{"compound": "amorphous phase of InGaZnO4", "system": "reaction Zn-O + HCl → Zn-Cl + H-O of one molecule with one Zn-O bond, at one 1.97 Å bond picked for a low product, with the attacked Zn bonded to 4 O, and the leaving O to 2 Zn and 2 In at angles of 84°, 113° and 166° to the bond, before the molecule comes", "method": "r2SCAN+rVV10", "remark": "a learned potential made the glass", "q_Bader(attacked Zn) [e]": 1.29, "atoms-in-molecules (AIM) net charge of the leaving oxygen [e]": -1.28}